compound, symmetry, functional, oxygen adsorption energy calculated with the r²SCAN functional [eV]
Ag2Al6Au2Cu6Ni3(001) slab, I4/mmm, r²SCAN, 1.54